| Crystal | Symmetry | Case | Functional | Remark | Surface energy σ [J m-2] |
|---|---|---|---|---|---|
| rhombohedral CuO₂Br (112̄0) | R3̄m, #166 | 6.3 Å film | MACE-MPA-0 (machine-learned potential) | - | 0.2 |
| D019 Co3Pt | P63/mmc | (0001) surface, 6.1 Å film | r2SCAN+rVV10 | - | 2.4 |
| orthorhombic AgCu₂Al (100) | Pmmn, #59 | 12.9 Å film | EAM (force field) | - | 1.2 |
| monoclinic Sr₂Pt₂Sn (010) | C2/c, #15 | 8.9 Å film | DFT (PBEsol) | - | 1.0 |
| Sc3Se2S | Immm | (100) surface, 5.6 Å film | SevenNet-0 (machine-learned potential) | - | 0.8 |
| trigonal Mg₂Ir₃Sb (101̄0) | P3̄m1, #164 | 11.5 Å film | SevenNet-0 (machine-learned potential) | - | 1.6 |
| LaRhNiSnAs | P4/nmm | (101) surface, 11.9 Å film | hybrid DFT (HSE06) | doubtful: it includes the strain energy of another functional's geometry | 1.1 |
| rhombohedral MgLa₂HfO₆ (112̄0) | R3̄, #148 | 11.4 Å film | hybrid DFT (HSE06) | doubtful: the reference from which the result counts may be unsound | 1.1 |